At the DFT-HSE06 level, BiSbNb<sub>2</sub>O<sub>8</sub> (Cm, #8) shows a ΔE<sub>f</sub> of -2.10 eV atom⁻¹.
According to SOGGA, ScTi2N3 (P-3m1) has a density of states N(E) averaged over approximately E<sub>F</sub> ± 0.2 eV of 0.318 states/eV per atom.
At the DFT-r2SCAN level, AgSnGaF<sub>6</sub> (P312, #149) ((11-20) in-plane biaxial strain of -1%) shows an a-axis length of 5.682 angstrom, a c lattice constant of 4.787 angstrom, a calculated density of 5.017 g cm⁻³, an average nearest-neighbour interatomic distance of 2.005 angstrom, a minimum first-shell coordination distance d<sub>min</sub> of Ga of 1.886 angstrom and a distance from gallium to the furthest atom in its first coordination sphere of 1.926 angstrom.
At the PET-MAD-S 1.6+D3(BJ) (machine-learned potential) level, KLi<sub>2</sub>F<sub>3</sub> (Immm, #71) (remark: without LO-TO splitting) shows a highest-frequency Γ mode without LO–TO splitting of 506 cm⁻¹.
According to DFT-r2SCAN, Be<sub>2</sub>CdS<sub>2</sub>Se (Cmc2<sub>1</sub>, #36) has a static ε<sub>r</sub> of 9.2.
According to DFT-PBEsol, In<sub>2</sub>Al (I4/mcm, #140) has a lowest Γ-point phonon frequency excluding acoustic modes (imaginary reported as negative) of 53.61 cm⁻¹, an e-ph resistivity at 300 K (I ∥ ab) of 9.476 μΩ cm, a c-axis resistivity due to electron-phonon scattering at 300 K of 10.18 μΩ cm, a λ<sub>ep</sub> of 0.746 and an electronic mean free path ℓ at 300 K of 8.752 nm.
At the DFT-HSE06 level, Nb<sub>10</sub>CoRh (C2/m, #12) shows a density of states N(E) averaged over approximately E<sub>F</sub> ± 0.4 eV of 0.685 states/eV per atom and a Γ-point frequency of the computational cell's topmost phonon branch of 253.3 cm⁻¹.
At the AM05 level, Sc2AlIn (Fm-3m) shows a ΔE<sub>f</sub> of -0.44 eV atom⁻¹.
According to PET-OMAD-S (machine-learned potential), TaNb<sub>3</sub>CN (Imm2, #44) has a ΔE<sub>f</sub> of -0.75 eV atom⁻¹.
At the DFT-PBEsol level, CdSnS2 (C2/m) (+2.4% biaxial strain in the (001) plane) shows a mean atomic volume of 22.2 Å^3/atom.
According to DFT-r2SCAN, Ta<sub>5</sub>Mo<sub>2</sub> (R-3m, #166) (remark: without LO-TO splitting) has a highest-frequency Γ mode without LO–TO splitting of 223 cm⁻¹.
At the BLYP level, BaSrBiSbO<sub>6</sub> (Cm, #8) shows a computed VBM–CBM gap of 2.07 eV.